DFT results

| Compound | Symmetry | System | Functional | Result |
|---|---|---|---|---|
| Ca3ZnO4 | Pm-3m, no. 221 | - | HSE06 hybrid DFT | calculated min. direct gap 2.869 eV |
| Ga2AlPAs2 | Imm2, no. 44 | under biaxial strain of -0.5% in the (001) plane | GFN1-xTB (tight binding) | strain-induced change in total energy 0.328 meV/atom; average in-plane stress (tensile positive) -0.470 GPa |